Computed values

## trigonal Tl<sub>2</sub>PbCl<sub>6</sub> (P-3m1)
mBEEF results
remark: doubtful
hole mass (harmonic mean over directions): 2.239 m_e